{"compound": "Sb2TeSe2", "space_group": "#62", "system": "carriers: electrons", "method": "HSE06 hybrid DFT", "least vertical distance from the electrons' band to the next, near its edge, in HSE06, up to 5 eV [eV]": 0.00, "limited density-of-states mass of the electrons in HSE06 [mₑ]": 0.68}
{"compound": "GeSe", "space_group": "C2/m", "system": "carriers: electrons", "method": "HSE06 hybrid DFT", "least vertical distance from the electrons' band to the next, near its edge, in HSE06, up to 5 eV [eV]": 0.49, "ratio of the heaviest to the lightest electron mass within the layers in HSE06": 5.7, "electron mass in the lightest direction within the layers in HSE06 [mₑ]": 0.13}
{"compound": "CsSm5Te8", "space_group": "#12", "method": "HSE06 hybrid DFT", "remark": "without spin-orbit coupling", "least vertical distance from the electrons' band to the next, near its edge, in HSE06, up to 5 eV [eV]": 0.31}
{"compound": "Li2CaSnS4", "space_group": "#121", "method": "HSE06 hybrid DFT", "least vertical distance from the electrons' band to the next, near its edge, in HSE06, up to 5 eV [eV]": 1.31, "limited density-of-states mass of the electrons in HSE06 [mₑ]": 0.50}
{"compound": "Ge2SeS", "space_group": "#11", "system": "carriers: electrons", "method": "HSE06 hybrid DFT", "least vertical distance from the electrons' band to the next, near its edge, in HSE06, up to 5 eV [eV]": 0.00, "limited density-of-states mass of the electrons in HSE06 [mₑ]": 0.79}
{"compound": "Hg2SnSiP4", "space_group": "#82", "method": "HSE06 hybrid DFT", "least vertical distance from the electrons' band to the next, near its edge, in HSE06, up to 5 eV [eV]": 0.90}
{"compound": "Ge4Te3Se", "space_group": "#13", "method": "HSE06 hybrid DFT", "least vertical distance from the electrons' band to the next, near its edge, in HSE06, up to 5 eV [eV]": 0.01, "mean mass of the heavier carrier in HSE06 [mₑ]": 0.13, "contrast between the electrons' and the holes' directions in HSE06": 9.6}
{"compound": "NaBeP", "space_group": "#194", "method": "HSE06 hybrid DFT", "least vertical distance from the electrons' band to the next, near its edge, in HSE06, up to 5 eV [eV]": 0.41, "limited density-of-states mass of the electrons in HSE06 [mₑ]": 2.26}
{"compound": "Sb4TeS5", "space_group": "Pmn21", "system": "carriers: electrons", "method": "HSE06 hybrid DFT", "least vertical distance from the electrons' band to the next, near its edge, in HSE06, up to 5 eV [eV]": 0.00, "limited density-of-states mass of the electrons in HSE06 [mₑ]": 0.98}
{"compound": "GeSb2I2", "space_group": "#166", "method": "HSE06 hybrid DFT", "least vertical distance from the electrons' band to the next, near its edge, in HSE06, up to 5 eV [eV]": 0.46}
{"compound": "GeSeS", "space_group": "Pmmn", "method": "HSE06 hybrid DFT", "least vertical distance from the electrons' band to the next, near its edge, in HSE06, up to 5 eV [eV]": 0.82, "mean electron mass within the layers in HSE06 [mₑ]": 0.19}
{"compound": "ScSbS3", "space_group": "#62", "system": "carriers: electrons", "method": "HSE06 hybrid DFT", "least vertical distance from the electrons' band to the next, near its edge, in HSE06, up to 5 eV [eV]": 0.10, "limited density-of-states mass of the electrons in HSE06 [mₑ]": 0.71}
{"compound": "LiBeP", "space_group": "#186", "method": "HSE06 hybrid DFT", "least vertical distance from the electrons' band to the next, near its edge, in HSE06, up to 5 eV [eV]": 0.00, "limited density-of-states mass of the electrons in HSE06 [mₑ]": 1.70}
{"compound": "PbSe (lead monoselenide)", "space_group": "#141", "system": "carriers: electrons", "method": "HSE06 hybrid DFT", "least vertical distance from the electrons' band to the next, near its edge, in HSE06, up to 5 eV [eV]": 0.07}
{"compound": "MnAlSi", "space_group": "#43", "method": "HSE06 hybrid DFT", "remark": "without spin-orbit coupling", "least vertical distance from the electrons' band to the next, near its edge, in HSE06, up to 5 eV [eV]": 0.79}
{"compound": "HgGa2Si6Se2", "space_group": "P-3m1", "method": "HSE06 hybrid DFT", "least vertical distance from the electrons' band to the next, near its edge, in HSE06, up to 5 eV [eV]": 0.06, "limited density-of-states mass of the electrons in HSE06 [mₑ]": 1.35}
{"compound": "ScSbSe3", "space_group": "#176", "system": "carriers: electrons", "method": "HSE06 hybrid DFT", "least vertical distance from the electrons' band to the next, near its edge, in HSE06, up to 5 eV [eV]": 0.01, "limited density-of-states mass of the electrons in HSE06 [mₑ]": 1.21}
{"compound": "SnICl", "space_group": "Pmn21", "system": "carriers: electrons", "method": "HSE06 hybrid DFT", "least vertical distance from the electrons' band to the next, near its edge, in HSE06, up to 5 eV [eV]": 0.00, "limited density-of-states mass of the electrons in HSE06 [mₑ]": 1.23}
{"compound": "GaSiSe", "space_group": "R-3m", "method": "HSE06 hybrid DFT", "least vertical distance from the electrons' band to the next, near its edge, in HSE06, up to 5 eV [eV]": 0.29, "mean electron mass within the layers in HSE06 [mₑ]": 0.16}
{"compound": "GaAlSi6As2", "space_group": "#160", "method": "HSE06 hybrid DFT", "least vertical distance from the electrons' band to the next, near its edge, in HSE06, up to 5 eV [eV]": 0.27, "limited density-of-states mass of the electrons in HSE06 [mₑ]": 1.74}
{"compound": "InS (indium(II) sulfide)", "space_group": "#12", "system": "carriers: electrons", "method": "HSE06 hybrid DFT", "least vertical distance from the electrons' band to the next, near its edge, in HSE06, up to 5 eV [eV]": 1.51}